Simulation summary

- uncovered (0001) face of cobalt, surface Co atom (bonded to 9 Co, and to C and 2 Co of the adsorbate; 0.1 Å above the adsorbate-free surface's top heavy atom) beside the adsorbed product of the step CCTBA → CO* + C11H10Co2O5* (CCTBA dissociates at its Co-C bond), coverage 1.19 per nm²: PBEsol ΔSCF on r2SCAN+rVV10 geometries (remark: its lab check passed, but had no case like this; its calibration, in a metal, may not carry over; the product may have lower forms; about the mean of a spin-split line) core-level Co 2p3/2 binding energy (from the Fermi level, calibrated to one measured line) 778.28 eV
- CoSi$_2$(111) without adsorbates, its outer trilayer consisting of one Co plane between two Si planes, surface Co atom (bonded to 7 Si, and to W of the adsorbate; 0.3 Å below the adsorbate-free surface's top heavy atom) beside reacted WCl6 (split into Cl5W (on Co and Si) and Cl (on Si)), coverage 0.91 per nm²: PBEsol ΔSCF on r2SCAN+rVV10 geometries (remark: its lab check passed, but had no case like this; its calibration, in a metal, may not carry over; other products may be lower) core-level Co 2p3/2 binding energy (from the Fermi level, calibrated to one measured line) 778.87 eV